{"formula": "MgCdSTe(11-20) surface", "sg": "R3m", "case": "d_slab = 8.6 Å", "xc": "RPBE+D3", "remark": "doubtful: it includes the strain energy of another functional's geometry", "surface energy γ [J/m2]": 0.37}
{"formula": "PdSe", "sg": "P63/mmc", "xc": "MS2", "DOS near EF (about ±0.2 eV) [states/eV per atom]": 0.475, "average electron speed at the Fermi level [10⁵ m/s]": 4.532}
{"formula": "MgZnSi2O6", "sg": "R3", "xc": "AM05", "computed widest gap in the density of states around EF [eV]": 4.687, "computed gap between the highest occupied and lowest unoccupied levels [eV]": 4.687}
{"formula": "alpha-strontium disilicide", "experimental value": "band gap 0.04 eV (SrSi2 type, thermal gap from carrier density at 180-300 K, Hall carrier density)", "xc": "BLYP+D3(BJ)", "computed band gap [eV]": 0.00}